With r2SCAN on HSE06 geometries, we obtain for a Ga-for-In substitution adjacent to a N-for-O substitution in cubic indium oxide (charge state +3, S = 1, In site with 6 O neighbors at 2.19 Å on average, approximate C1 symmetry) (remark: the ground state is unsure) a net spin on all the Ga atoms of 0.04 electrons, a net spin on all the In atoms of 0.04 electrons, a net spin on all the N atoms of 1.14 electrons and a net spin on all the O atoms of 0.79 electrons.
Calculations on polar orthorhombic (Pca21) HfO2 with Se on 1.56% of the anion sites (stress-free, Hf32O63Se cell) with HSE06 (remark: not checked against measurements) yield a lattice constant a of 5.267 Å, a lattice constant b of 5.060 Å and a lattice constant c of 5.075 Å.
With HSE06, we obtain for near-interface C_O in an a-SiO₂/a-InGaZnO₄ stack (depth in a-InGaZnO₄ = 1.7 Å, relative to interface 1) (remark: one site in one model; a metastable level; the glass itself may hold the carrier; includes a wider rearrangement of the stack; this method missed its lab check) a transition level above valence band of amorphous InGaZnO4 (+3/+2) of 1.72 eV.
Calculations on the reaction PH2C(CH3)3(g) → PH2* + C(CH3)3* (dissociative adsorption; PH2 goes to the Ge rest atom and C(CH3)3 to the Ge adatom) at an adatom and the nearest rest atom (bare Ge and bare Ge) on clean Ge(111)-2×2 with adatoms (1.66 nm² cell) with HSE06-D3(BJ)//r2SCAN+rVV10 (remark: r2SCAN+rVV10 missed its lab check on barriers) yield an activation barrier (from the adsorbed state) of 1.70 eV, a transition-state energy (relative to the separated reactants) of 0.62 eV and an overall barrier (largest rise from any state to a later one) of 1.70 eV.